DFT results

GaLuNiSc (I4/mmm)
functional: LDA
remark: doubtful: it includes the strain energy of another functional's geometry
formation energy referenced to the P4/mmm phases of Sc2NiGa and Lu2NiGa: 12.67 meV atom⁻¹